Simulation summary

At the r2SCAN meta-GGA level, Cr<sub>4</sub>FeAl<sub>6</sub> [Immm] (remark: not the ground state) shows a density of states within about 0.4 eV of the Fermi level of 0.430 states/eV per atom, a spin polarisation near the Fermi level of -17.12 % and a largest spin moment on one atom of 3.082 μB.
According to HSE06+D3(BJ), ordered TaW<sub>0.5</sub>Mo<sub>0.5</sub>S<sub>4</sub> [P-6m2] has a density of states within about 0.4 eV of the Fermi level of 0.264 states/eV per atom.